First-principles data

| crystal | space group | case | functional | result |
|---|---|---|---|---|
| MgZn4Te5 | R3m | light: 520, lifetime: 1, gap: G0W0, bands: semilocal | a photovoltaic cell's simulation (drift-diffusion, with G0W0's gap and AMSET on r2SCAN's bands) | monochromatic cell efficiency η at 520 nm 0.00 % |
| orthorhombic Al3 As3 Ga1 Li1 Se2 | Imm2, #44 | light: 520, lifetime: 1, gap: HSE06, bands: semilocal | a photovoltaic cell's simulation (drift-diffusion, with HSE06's gap and AMSET on r2SCAN's bands) | monochromatic cell efficiency η at 520 nm 53.5 %; open-circuit photovoltage under laser excitation at 520 nm 1.74 V; short-circuit current density Jsc normalized to laser irradiance at 520 nm 398 mA/W; fill factor under 520 nm laser illumination 77 % |